First-principles data

DFT-PBEsol run on Ni3Sn2In (#63) finished: ΔH_f = -0.24 eV atom⁻¹
DFT (r2SCAN) run on Fe2Ir9Rh (#123), neutral iridium on the iron site, 48-atom cell, from the pure elements (remark: doubtful: the cell may not be fully relaxed) finished: defect formation enthalpy ΔH_f = 0.21 eV
DFT-PBEsol run on MnO (R-3m), neutral O vacancy, under -3.6% of biaxial strain in the (0001) plane, 28-atom cell, O-rich (remark: doubtful) finished: defect formation enthalpy ΔH_f = 3.69 eV
EAM (force field) run on TiPd7Cu4 (P-3m1) finished: lowest zone-centre optic mode frequency (negative when imaginary) = 46.28 1/cm
hybrid DFT (HSE06) run on Sr2Ti3O8 (#12), tantalum on the titanium site (site 2 of 2), 1 in 6 (remark: doubtful: it includes the strain energy of another functional's geometry) finished: ΔE_sub = 1.18 eV
DFT (r2SCAN) run on Pt6AuIn (#123) finished: lattice parameter a = 3.998 angstrom, length of lattice vector c = 8.023 angstrom
DFT (r2SCAN) run on Sn2Ge8Se3S3Te4 (#38) finished: ΔH_f = -0.11 eV atom⁻¹
r²SCAN+rVV10 run on clinopyroxene NaFeGe2O6, (110) face, 13.1 Å film (remark: not the ground state; doubtful: it includes the strain energy of another functional's geometry) finished: specific surface energy = 0.87 J/m2
PET-OMat-S (machine-learned potential) run on VCoPtPd (I-4m2), Rh substituting for Co, 1 in 8 finished: ΔE_sub = -0.35 eV
DFT-PBEsol run on Pt3Al (Pm-3m), Sn substituting for Pt, 1 in 24 finished: DOS within ~0.4 eV of E_F = 0.429 states/eV per atom
DFT (r2SCAN) run on NbCrGaC (#186), boron on the carbon site, 1 in 8 finished: DOS within ~0.4 eV of E_F = 0.611 states/eV per atom
DFT (LDA) run on Y3AgZn2 (#123), (101) face, 13.4 Å film finished: DOS within ~0.2 eV of E_F = 1.005 states/eV per atom
DFT (LDA) run on HfSnS2Te2 (P3m1), neutral Sn vacancy (next to 6 S), 36-atom cell, from the pure elements (remark: doubtful: it includes the strain energy of another functional's geometry) finished: defect formation enthalpy ΔH_f = 5.95 eV
hybrid DFT (HSE06) run on Cu2CoCrO4 (#12), gallium on the chromium site, 1 in 4 finished: theoretical maximum gap around the Fermi energy = 2.575 eV, theoretical energy gap between occupied and unoccupied states = 2.575 eV, net spin magnetic moment per cell = 3 Bohr magnetons, max. atomic spin moment m_s = 2.589 Bohr magnetons
SevenNet-l3i5 (machine-learned potential) run on Zn2SiF8 (#12), chlorine on the fluorine site (2-fold site), 1 in 24 finished: ΔE_sub = 2.67 eV
HSEsol run on Ta2MoMn (#123), (110) face, 4.4 Å film finished: DOS within ~0.2 eV of E_F = 0.681 states/eV per atom, spin polarization P close to the Fermi level = -42.11 %, max. atomic spin moment m_s = 3.768 Bohr magnetons
hybrid DFT (HSE06) run on SrCrMn2F8 (Cmmm) (remark: not the ground state; doubtful) finished: reciprocal of the direction-averaged inverse hole effective mass = 3.311 m_e
DFT-PBEsol run on Y2Pd4InGe3 (#21) finished: DOS within ~0.4 eV of E_F = 0.561 states/eV per atom
hybrid DFT (HSE06) run on Ta3B2 (P4/mbm), (101) surface, 4.3 Å film finished: electron work function = 3.77 eV
hybrid DFT (HSE06) run on FeNi5B6 (#38), neutral boron vacancy (site 2 of 4), 36-atom cell finished: DOS within ~0.4 eV of E_F = 0.202 states/eV per atom, spin polarization P close to the Fermi level = -2.07 %, net spin magnetic moment per cell = 6.611 Bohr magnetons, max. atomic spin moment m_s = 2.350 Bohr magnetons
DFT-PBEsol run on SrIrZnSn (#160) finished: DOS within ~0.2 eV of E_F = 0.320 states/eV per atom, ⟨v_F⟩ = 5.581 10⁵ m/s, G_H = 28.59 GPa, isotropic Young's modulus in the Voigt–Reuss–Hill (VRH) scheme = 75.28 GPa, C11 = 138.5 GPa, C12 = 74.23 GPa
v2-sregTM run on Hf4SbAsP2 (#187), (11-20) face, 9.3 Å film finished: DOS within ~0.2 eV of E_F = 0.425 states/eV per atom
mBEEF run on TiPtPdAu (#119), (100) face, 5.9 Å film finished: DOS within ~0.2 eV of E_F = 0.793 states/eV per atom
mBJ run on RuAl2 (I4/mmm), Bi substituting for Al, 1 in 18 (remark: doubtful: the moment doesn't fit the electron count, so bands are partly filled on this k-mesh) finished: net spin magnetic moment per cell = 1.202 Bohr magnetons, max. atomic spin moment m_s = 0.160 Bohr magnetons